Calculated properties

At the r²SCAN level, a neutral O vacancy in CaIr2O6 in P-31m shows a change in total cell magnetization due to one vacancy of 2 μB.

At the r²SCAN+rVV10 level, a neutral vacant Te site in Y4As2Te3 in P-3m1 shows a change in total cell magnetization due to one vacancy of 0.00 μB.

At the r²SCAN level, a neutral vacant Sm site in SmAg2In in Fm-3m (remark: 4f moments left out) shows a change in total cell magnetization due to one vacancy of 0.00 μB.

At the r²SCAN level, a neutral vacant N site in Zr2Re7N14 in Amm2 shows a change in total cell magnetization due to one vacancy of 0.00 μB.

At the r²SCAN+U level, a neutral vacant O site in trirutile NiTa2O6 shows a change in total cell magnetization due to one vacancy of 0.00 μB.

At the r²SCAN+rVV10 level, a neutral vacant N site in Sr3BSbN2 in Pm-3m (remark: unsure) shows a change in total cell magnetization due to one vacancy of 0.00 μB.

According to r²SCAN, a neutral vacant Dy site in DyRuSi2 in P2_1/m (remark: 4f moments left out) has a change in total cell magnetization due to one vacancy of 0.00 μB.

At the r²SCAN level, a neutral vacant W site in Y5TaWO12 in P-1 shows a change in total cell magnetization due to one vacancy of 0.00 μB.

At the r²SCAN level, a neutral vacant Zn site in Mg2Zn22S23 in Pm shows a change in total cell magnetization due to one vacancy of 0.00 μB.

According to r²SCAN+U, a neutral vacant O site in HfVO3 in R-3 has a change in total cell magnetization due to one vacancy of 0.00 μB.

At the r²SCAN level, a neutral N vacancy in Mg8RhTi31N40 in P4/m shows a change in total cell magnetization due to one vacancy of 0.00 μB.

At the r²SCAN+rVV10 level, a neutral vacant Sb site in SbCNS3F6 in P-1 shows a change in total cell magnetization due to one vacancy of -3.6 μB.

According to r²SCAN, a neutral Y vacancy in Y5Co4Ga3 in Pm has a change in total cell magnetization due to one vacancy of 0.85 μB.

At the r²SCAN+U level, a neutral vacant Ni site in CaNiFeO(PO4)2 in Pnma shows a change in total cell magnetization due to one vacancy of 2 μB.

According to r²SCAN+rVV10, a neutral vacant Te site in Sr4InAs3Te in Pbam has a change in total cell magnetization due to one vacancy of 0.00 μB.

According to r²SCAN, a neutral vacant Zn site in HfIrZn in Cmcm has a change in total cell magnetization due to one vacancy of 0.00 μB.

According to r²SCAN+rVV10, a neutral Se vacancy in YCd2AsSe2 in P-3m1 has a change in total cell magnetization due to one vacancy of 0.00 μB.

According to r²SCAN+rVV10, a neutral vacant In site in CuAu-type InGaAs2 (remark: unsure) has a change in total cell magnetization due to one vacancy of 0.00 μB.

According to r²SCAN+rVV10, a neutral In vacancy in InGeTe in R-3m has a change in total cell magnetization due to one vacancy of 0.00 μB.

At the r²SCAN level, a neutral Nb vacancy in Nb17V16Ge15 in Cm shows a change in total cell magnetization due to one vacancy of 1.55 μB.

According to r²SCAN, a neutral vacant N site in LiUN2 in I4_1/amd has a change in total cell magnetization due to one vacancy of 1 μB.

At the r²SCAN level, a neutral vacant N site in Nb3N5 in Cmcm shows a change in total cell magnetization due to one vacancy of 0.00 μB.

At the r²SCAN level, a neutral vacant Pb site in Ba2Au7Pb12 in P-3 shows a change in total cell magnetization due to one vacancy of 0.00 μB.

At the r²SCAN level, a neutral Cu vacancy in Cu2MoTe4 in I-42m shows a change in total cell magnetization due to one vacancy of 0.00 μB.

At the r²SCAN level, a neutral vacant N site in Hf13Ta2WC9N7 in P4/mmm shows a change in total cell magnetization due to one vacancy of 0.00 μB.

At the r²SCAN level, a neutral vacant Cu site in CuAlSi2P4 in I-42m shows a change in total cell magnetization due to one vacancy of 0.00 μB.

According to r²SCAN, a neutral C vacancy in HfTaC2 in P63/mmc has a change in total cell magnetization due to one vacancy of 0.00 μB.

According to r²SCAN+rVV10, a neutral S vacancy in SrPbS2 in R-3m has a change in total cell magnetization due to one vacancy of 0.00 μB.

According to r²SCAN, a neutral vacant N site in Si15C12N4 in I-43m has a change in total cell magnetization due to one vacancy of 0.62 μB.

At the r²SCAN level, a neutral vacant Nd site in BaNd4Os5Si15 in I4 (remark: 4f moments left out) shows a change in total cell magnetization due to one vacancy of 0.00 μB.

According to r²SCAN, a neutral vacant Se site in PdSe in P4_2/mbc has a change in total cell magnetization due to one vacancy of 0.00 μB.

At the r²SCAN level, a neutral vacant Na site in NaBa2Y3Ag3Te9 in Cmcm shows a change in total cell magnetization due to one vacancy of 0.00 μB.